Calculated properties

With DD-r²SCAN, we obtain for the $\mathrm{Va_{Si}}$–$\mathrm{Ge_{Si}}$ center in 4H-SiC (on the hexagonal site of Si and the hexagonal site of Si, net spin 3 μB at charge -1 and 2 μB at charge -2, in a metastable form at charge -2) (remark: the spin is unsure; the pair isn't bound at some charges) a generalised configuration coordinate offset ΔQ between the -1 and -2 charge states of 0.83 amu^½ Å and a maximum atomic displacement between charge states -1 and -2 of 0.07 angstrom.
With r2SCAN, we obtain for the $\mathrm{Fe_{Ti}}$ defect in anatase (TiO$_{2}$) (net spin 4 μB at charge 0 and 5 μB at charge -1) a generalised configuration coordinate offset ΔQ between the 0 and -1 charge states of 2.07 amu^½ Å and a maximum atomic displacement between charge states 0 and -1 of 0.21 angstrom.
With HSE06, we obtain for Se on C's site in C in Fd-3m (net spin 1 μB at charge +1 and 0 μB at charge 0) a generalised configuration coordinate offset ΔQ between the +1 and 0 charge states of 1.15 amu^½ Å and a maximum atomic displacement between charge states +1 and 0 of 0.11 angstrom.
With HSE06, we obtain for Re on Al's site in alpha-Al2O3 in R-3c (net spin 1 μB at charge +3 and 2 μB at charge +2) a generalised configuration coordinate offset ΔQ between the +3 and +2 charge states of 1.13 amu^½ Å and a maximum atomic displacement between charge states +3 and +2 of 0.12 angstrom.